Simulation summary

| formula | system | method | remark | segregation energy from the sixth atomic layer to the second atomic layer (a fourfold site) (negative if favourable) [eV] | segregation energy from the sixth atomic layer to the second atomic layer (a threefold site) (negative if favourable) [eV] | segregation energy from the sixth atomic layer to the fourth atomic layer (negative if favourable) [eV] |
|---|---|---|---|---|---|---|
| clean GaAs(111)A-2×2 | neutral Te atom on As's site, 1.66 nm² cell | rev-vdW-DF2//r²SCAN+rVV10 | r2SCAN+rVV10 missed its lab check; may include the trapping of the dopant's carrier | -0.18 | -0.38 | -0.15 |